an excess V atom in non-crystalline Ni50Ta50 (largest-void insertion with ionic relaxation, mean of the per-site values) was studied in r2SCAN meta-GGA (remark: this method missed its lab check; a learned potential made the glass; single hops understate the barrier to diffusion), where its Em of the easiest single hop equals 1.26 eV.